Simulation summary

compound; case; theory; remark; result
grain boundary diffusion of H in bcc W along the Σ3(112)[1-10] symmetric tilt boundary; -; PBEsol; the same calculation in r2SCAN missed its lab check; "migration barrier of the interstitial H (along [1-10]) 0.55 eV; migration barrier of the interstitial H (along [11-1]) 0.60 eV"
H diffusion along the coincidence interface of Ru(0001) with two sheets of graphene; graphene strained by -1% and -1% to fit a 13:16 surface-cell match at 13.9° rotation; r2SCAN+rVV10; "the same calculation in r2SCAN missed its lab check; an idealized interface"; "migration barrier of the interstitial H (along [2-1-10]) 1.03 eV; migration barrier of the interstitial H (along [01-10]) 1.03 eV"